Calculated properties

Within r2SCAN+rVV10, YPdGa3 (space group Pm-3m) is found to have a density of 7.57 g/cm³, a cohesive energy of 4.28 eV/atom and a states at Fermi level of 0.374 per eV per atom. Within r2SCAN, Np2Ir3Ga (space group P6_3/mmc, No. 194) is found to have a bulk modulus of 176 GPa. As measured, InP (F-43m) has a surface energy of 0.86 J/m² ((110) face, fracture surface energy). Within r2SCAN, B1 InP (100) is found to have a surface energy of 0.48 J/m². Ni_i in Fe6GaB2 (space group Immm, No. 71) was studied in r2SCAN, where its volume that one added Ni atom takes up equals 16.2 Å³ and its change of the cell's net moment with one Ni atom added equals 1.24 μB. YAuTe2 (space group Cm) was studied in r2SCAN+rVV10, where its net moment equals 0.00 μB per atom. Within r2SCAN, ordered Ba0.5Sr0.5O2 (100) (space group C2/m, No. 12) is found to have a semilocal electron affinity of 1.32 eV and a semilocal ionisation energy of 4.61 eV. MgAl2Se4 (101) (space group I-4, No. 82) was studied in r2SCAN+rVV10 (remark: may be polar), where its surface energy equals 0.68 J/m². Mg7Tl5 (100) (space group Cmmm, No. 65) was studied in r2SCAN, where its surface energy equals 0.46 J/m². Within r2SCAN, CsYCdSe3 (space group Cmcm, No. 63) is found to have a depth of the self-trapped hole's level of 1.18 eV and a hole self-trapping energy of 0.201 eV. Within G0W0 with spin-orbit coupling, CsSr2Nb3O10 (space group P4/mmm, No. 123) is found to have a calculated band gap of 3.28 eV. Within r2SCAN+rVV10, As2SO6 (space group P21212) is found to have a bulk modulus of 29 GPa. BaPd5Sn3 (010) (space group Cmcm, No. 63) was studied in r2SCAN, where its surface energy equals 0.94 J/m². Within r2SCAN, monoclinic wolframite ScNbO4 is found to have a depth of the self-trapped hole's level of 1.66 eV and a hole self-trapping energy of 0.571 eV. Within r2SCAN, rutile MnF2 is found to have a net moment of 0.00 μB per atom. Within r2SCAN, Gd3AlO6 (space group Cmc2_1, No. 36) is found to have a volume of 13.6 Å³ per atom. Within r2SCAN, BiAuO2 (space group C2/c) is found to have an energy of formation of -0.77 eV per atom. Within r2SCAN+rVV10, the (001) surface of BaCaSb3 (space group Pnna) is found to have a surface energy of 0.57 J/m². Rb2CeTe3O12 (space group R-3m) was studied in r2SCAN, where its energy of formation equals -1.72 eV per atom. In2BiSe (101) (space group I4_1/amd, No. 141) was studied in r2SCAN+rVV10 (remark: perhaps lowered by a distortion), where its surface energy equals 0.52 J/m². The (021) surface of Na2MgBr4 (space group Pbam) was studied in r2SCAN+rVV10, where its surface energy equals 0.35 J/m². Ga5GeSb3Te (space group P1, No. 1) was studied in r2SCAN+rVV10, where its bulk modulus equals 55 GPa. Ca3BiMn4O12 (space group Pm) was studied in r2SCAN, where its bulk modulus equals 190 GPa. Within r2SCAN, LaMg2Pd (space group Cmcm, No. 63) is found to have a net moment of 0.00 μB per atom. LiDyW2O8 (space group P2/c, No. 13) was studied in r2SCAN+rVV10, where its energy of formation equals -2.80 eV per atom.